Simulation summary

Formula & Space group & Case & Method & Remark & ΔE_sub [eV] \\
\hline
W7Mo5 & Cmmm & Re substituting for W (site 2 of 3), 1 in 14 & r2SCAN+D3(BJ) & - & 0.06 \\
GeAs2Te4 & R-3m, rhombohedral & Mn-for-Ge substitution, substitution level 1/4 & rVV10 & doubtful & 0.23 \\